DFT results

Crystal, Symmetry, System, Theory, Remark, Result
hexagonal gallium mononitride, "P63mc, No. 186", "H interstitial at the a+c mixed threading dislocation core, b = 1/3⟨11-23⟩, line direction [0001], slip plane (1-100), lowest-energy core found, one defect every 10.4 Å along the line", DFT (r2SCAN), -, "nearest-neighbor distance of H at the dislocation core, charge state +1 1.02 angstrom; Löwdin charge on H at the dislocation core in charge state +1 0.27 e; distance of the lowest-energy site from the dislocation core centre, charge state +1 3.2 angstrom; ΔV/V (Voronoi) of its most favorable site in the clean core (q = +1) 9.8 %"
an adatom of F on free-standing monolayer 1T-ZrSe2, -, -, r²SCAN+rVV10, depends on the cell's size; not checked against measurements, formation energy of the neutral defect relative to gas-phase F2 -2.27 eV
gaseous RuCpCl(CO)2, -, -, ωB97X-D3(BJ), -, dipole moment μ 5.83 D
"GaN (wurtzite), Nd content 8.33% of cation sites", -, "0 GPa, Ga44Nd4N48 quasirandom supercell, single configuration", HSE06 on r²SCAN+rVV10 geometries, this method missed its lab check; 4f levels left out, theoretical VBM–CBM gap (counting any defect levels) 3.00 eV
InGaZnO4 in the amorphous phase, -, "O atom (neighbours Ga at 1.83 Å (which has 4 O), Zn at 2.06 Å (5 O), In at 2.12 Å (5 O), Zn at 2.14 Å (5 O)), pristine, quenched model 5, 1 eV broadening, energies calibrated against the measured ZnO peak", LAK with a full core hole on r²SCAN geometries, not checked against measurements; a learned potential made the glass, cross section at the 1st of 2 maxima in the O K-edge NEXAFS spectrum 1.33 Mb; O K-edge absorption cross section at the 2nd of 2 peaks 0.40 Mb
Cl-covered Si(110), -, "reaction GeH2(g) + Cl* → GeH2Cl* (insertion in a surface bond) at a surface Si atom, A = 1.25 nm² per surface cell", transition-state theory on r²SCAN+rVV10, not checked against measurements; includes the strain of a crowded layer, "base-10 logarithm of the per-site rate (s⁻¹, per free site) of barrier crossing from the gas at 1 Torr and 400 °C -0.2; base-10 logarithm of the per-site rate (s⁻¹, per free site) of barrier crossing from the gas at 1 Torr and 600 °C 0.2; base-10 logarithm of the per-site rate (s⁻¹, per free site) of barrier crossing from the gas at 1 Torr and 800 °C 0.4; base-10 logarithm of the per-site rate (s⁻¹, per free site) of barrier crossing from the gas at 1 Torr and 1000 °C 0.6; log10 k (s⁻¹) for barrier crossing from the adsorbed state, 400 °C 6.8; log10 k (s⁻¹) for barrier crossing from the adsorbed state, 600 °C 7.7"
"chlorinated α-Al2O3(0001), with 5.1 terminal Cl and 5.1 bridging OH per nm²", -, "etch step *AlCl + *OH + HCl(g) → *AlCl-Cl + H2O(g) (HCl turning OH into H2O), 1.37 nm² cell", rev-vdW-DF2//r²SCAN+rVV10, not checked against measurements, activation energy from the adsorbed state 1.30 eV; transition state energy with respect to the separated reactants 1.13 eV
amorphous ternary oxide containing indium and zinc in a mole ratio of 1 to 1, -, metal with a share of the trapped electrons at interstitial H (charge -1; with two electrons trapped on metals), DFT (r2SCAN), "such values missed their lab check, which had only other elements; a learned potential made the glass; most sites may ionize in a larger cell; some sites aren't minima in HSE06; most sites include a lasting rearrangement of the glass; most sites are probably less stable than at charge +1", "absolute value of C_Q(¹¹⁵In), averaged over 21 In-occupied sites 260 MHz; smallest absolute ¹¹⁵In quadrupole coupling constant C_Q among 21 sites where the atom is In 98 MHz; largest ¹¹⁵In NMR quadrupolar coupling magnitude C_Q among 21 sites where the atom in question is indium 425 MHz; spread (1 s.d.) in the absolute value of the nuclear quadrupole coupling constant C_Q of ¹¹⁵In among 21 sites where the atom is indium 88 MHz; 6-site mean of the magnitude of C_Q = eQV_zz/h for In-115 bound to 3 O 320 MHz; 10-site mean of the magnitude of C_Q = eQV_zz/h for In-115 bound to 4 O 248 MHz"